Calculated properties

[SevenNet-l3i5 (machine-learned potential)] Cs2AlH4F in P4/mmm: elastic Debye temperature θD = 214.2 K
[SevenNet-l3i5 (machine-learned potential)] Sr2NbSbO7 in Cm: elastic Debye temperature θD = 460.5 K
[PBEsol] Sr2SiO4 in Fddd: elastic Debye temperature θD = 365.8 K
[PBEsol] TiCo6Al5 in Cmmm: elastic Debye temperature θD = 568.7 K
[PBEsol] RbTlAu2I4 in I222: elastic Debye temperature θD = 69.25 K
[PET-OMAD-S (machine-learned potential)] Sn6Te2Se3 in C2: elastic Debye temperature θD = 163.4 K
[r2SCAN] Cs4Cu3AgO4 in Fmm2: elastic Debye temperature θD = 159.0 K
[r2SCAN] K3Ag3SbAs in R3m: elastic Debye temperature θD = 167.3 K
[PBEsol] NbMoCo4 in P-3m1: elastic Debye temperature θD = 505.9 K
[HSE06] Ba2CaLaTe4 in P2/m: elastic Debye temperature θD = 200.5 K
[PBEsol] Mg4Cd4S4TeSe3 in I4/mmm: elastic Debye temperature θD = 321.6 K
[MACE-MPA-0 (machine-learned potential)] Ti2V2Si2C in Cm: elastic Debye temperature θD = 515.5 K